At the hybrid DFT (HSE06) level, Fe on Ga's site next to interstitial N in wurtzite GaN [P63mc] (charge -1, spin 3/2, about Cs symmetry, nucleus: Fe with 5 N at 1.91 to 2.10 Å, part of the defect and with the most spin) (remark: transition-metal guests' couplings missed their lab check; the orbital term is left out, and may be large) shows an isotropic ⁵⁷Fe hyperfine coupling constant A_iso of -14.4 MHz and a ⁵⁷Fe dipolar hyperfine parameter A_dip (A∥ = A_iso + 2A_dip) of -7.47 MHz.